Task: estimate the HSE06 result for Ag4Mg2Si2SeS7 [Pm, monoclinic] (remark: doubtful: it includes the strain energy of another functional's geometry).
Answer: MgAg2SiSe4–MgAg2SiS4 mixing energy (Pmn21 endmembers as reference) 6.803 meV atom⁻¹